First-principles data

MoNb (space group Fd-3m), lattice parameters set to VMo values by r2SCAN → dimensionless electron–phonon coupling λel-ph 0.308, electronic mean free path ℓ at 300 K 16.95 nm
MoWTaAg (space group Cmm2) by r2SCAN → dimensionless electron–phonon coupling λel-ph 0.775, electronic mean free path ℓ at 300 K 5.155 nm
NbW3 (space group Ama2) by r2SCAN → dimensionless electron–phonon coupling λel-ph 0.652, electronic mean free path ℓ at 300 K 3.900 nm
CdCu3 (space group Pm-3m) by r2SCAN → dimensionless electron–phonon coupling λel-ph 0.246, electronic mean free path ℓ at 300 K 20.83 nm